First-principles data

N2H4(ads) on clean Al(111) (coverage 0.91 per nm², intact) was studied in r²SCAN+rVV10, where its shortest bond from adsorbate N to surface Al equals 2.09 Å, its largest change in N-N bond length on adsorption equals 0.030 Å and its largest change in N-H bond length on adsorption equals 0.011 Å.